compound; space group; theory; remark; result; observed
Zn4BeS5; R3m; PBEsol; without LO-TO splitting; maximum zone-center phonon frequency (no LO-TO splitting) 595 cm-1; -
SrSO4 (strontium sulfate); I41/amd; PET-OMAD-S (machine-learned potential); -; bulk modulus B 66 GPa; SrSO4 (celestite, Pnma): bulk modulus = 81.8 GPa (single crystal, 298 K, adiabatic)
NbTa2Mo6; P-31m; PET-OMat-S (machine-learned potential); without LO-TO splitting; maximum zone-center phonon frequency (no LO-TO splitting) 231 cm-1; -
MoW2Nb; Fm-3m; PET-MAD-S 1.6 (machine-learned potential); -; volume 16.4 Å³/atom; -